crystal	symmetry	theory	Fermi-level density of states [per eV per atom]
monoclinic SnPdSc₂	P2₁/m	r2SCAN	0.28
monoclinic Zn₃Cu₉La	C2/m	r2SCAN	0.44
orthorhombic InMgCa₂	Cmcm	r2SCAN	0.55
Co6ZnIn5	Cmmm	r2SCAN	0.35
tetragonal Sn₂Ni₄Sr	I4/mcm	r2SCAN	0.66
tetragonal Ru₃Zr₂Hf	P4/mmm	r2SCAN	0.22
monoclinic Fr₆At₂Br₃	C2/m	r2SCAN+rVV10	0.19
cubic Sn₂FeLa₆	Fm3̄m	r2SCAN	0.66